First-principles data

Within RPA, TaFe2 [P63/mmc] (on the r2SCAN structure) is found to have an E_f of -0.15 eV/atom. As measured, TaFe2 (P63/mmc) has a formation enthalpy of -13.8 kcal/mol, or -0.199 eV/atom (298 K).